Simulation summary

When Ag₄Br₅Na (space group I4/mmm, #139) is calculated with r²SCAN+D3(BJ)-ATM, the average high-frequency dielectric constant is 4.652, the static refractive index n(0) averaged over directions is 2.157 and the birefringence (ne − no) is -0.025.
We ran PBEsol on CaSe₃Sn₂ (space group Immm, #71) (remark: doubtful) and found that its average high-frequency dielectric constant is 19.62 and its static refractive index n(0) averaged over directions is 4.430.
When ZnHgO2 (space group C2/c) (-4.5% biaxial strain in the (001) plane, other dimensions held) is calculated with PBEsol (remark: doubtful), the average high-frequency dielectric constant is 7.200 and the static refractive index n(0) averaged over directions is 2.683.
When Cu₃NaSSe (space group P3m1, #156) is calculated with r²SCAN (remark: doubtful), the average high-frequency dielectric constant is 6.457 and the static refractive index n(0) averaged over directions is 2.541.
When potassium germyl (KGeH₃) (space group P2₁/m, #11) is calculated with PBEsol, the average high-frequency dielectric constant is 4.164 and the static refractive index n(0) averaged over directions is 2.041.
We ran r²SCAN on CaCdH2O2F2 (space group Pm) and found that its average high-frequency dielectric constant is 2.574 and its static refractive index n(0) averaged over directions is 1.604.
When CsSnCl3 (space group Pnma) is calculated with PBEsol, the average high-frequency dielectric constant is 3.789 and the static refractive index n(0) averaged over directions is 1.947.
We ran LDA on Ga₂STe₂ (space group Imm2, #44) and found that its average high-frequency dielectric constant is 9.017 and its static refractive index n(0) averaged over directions is 3.003.
When Cs2GeS3 (space group C2/m) is calculated with r²SCAN+D3(BJ)-ATM, the average high-frequency dielectric constant is 3.408 and the static refractive index n(0) averaged over directions is 1.846.
We ran PBEsol on ordered K₀.₂₅Na₀.₂₅Li₀.₅BeSb (space group C2/m, #12) (remark: doubtful) and found that its average high-frequency dielectric constant is 10.32 and its static refractive index n(0) averaged over directions is 3.212.
When AcNaPb₂S₃Se (space group Immm, #71) is calculated with PBEsol (remark: doubtful), the average high-frequency dielectric constant is 11.00 and the static refractive index n(0) averaged over directions is 3.317.
We ran PBEsol on Au₂S₃Si (space group Cc, #9) (at the lattice parameters of Au₂GeS₃) (remark: doubtful) and found that its average high-frequency dielectric constant is 9.810 and its static refractive index n(0) averaged over directions is 3.132.
We ran AK13 on CdCu₂S₄Si (space group I4̄2m, #121) and found that its average high-frequency dielectric constant is 6.031 and its static refractive index n(0) averaged over directions is 2.456.
When In2P2S2TeSe5 (space group P1) is calculated with r²SCAN, the average high-frequency dielectric constant is 6.329 and the static refractive index n(0) averaged over directions is 2.516.
When ordered CsBaAs₀.₅Sb₀.₅ (space group P4mm, #99) is calculated with PBEsol (remark: doubtful), the average high-frequency dielectric constant is 7.020 and the static refractive index n(0) averaged over directions is 2.650.
When Ag₃O₆ScY₂ (space group C2/m, #12) is calculated with PBEsol, the average high-frequency dielectric constant is 5.465 and the static refractive index n(0) averaged over directions is 2.338.
When AsBa₄BrClRh (space group P2/m, #10) (+2% [010] uniaxial strain, lateral dimensions fixed) is calculated with PBEsol (remark: doubtful), the average high-frequency dielectric constant is 7.272 and the static refractive index n(0) averaged over directions is 2.697.
When Rb2NaInI4 (space group P2/m) (-1.5% biaxial strain in the (100) plane) is calculated with r²SCAN+D3(BJ)-ATM, the average high-frequency dielectric constant is 3.431 and the static refractive index n(0) averaged over directions is 1.852.
When Ac2O3 (space group P-3m1) is calculated with r²SCAN, the average high-frequency dielectric constant is 4.188, the static refractive index n(0) averaged over directions is 2.046 and the birefringence (ne − no) is 0.011.
We ran r²SCAN+D4 on AgCaCl₃ (space group P3̄1m, #162) and found that its average high-frequency dielectric constant is 3.084, its static refractive index n(0) averaged over directions is 1.756 and its birefringence (ne − no) is -0.065.
When Sr2Ca2As2S (space group I4/mmm) is calculated with PBEsol (remark: doubtful), the average high-frequency dielectric constant is 9.593 and the static refractive index n(0) averaged over directions is 3.097.
When As₂BiMg₄O₁₂Sb (space group Amm2, #38) is calculated with r²SCAN, the average high-frequency dielectric constant is 3.382 and the static refractive index n(0) averaged over directions is 1.839.
When elpasolite Cl₆Cs₂KSc is calculated with LDA, the average high-frequency dielectric constant is 2.831, the static refractive index n(0) averaged over directions is 1.683 and the birefringence (ne − no) is 0.000.
We ran r²SCAN on AlGaSe₃ (space group Cc, #9) and found that its average high-frequency dielectric constant is 6.008 and its static refractive index n(0) averaged over directions is 2.451.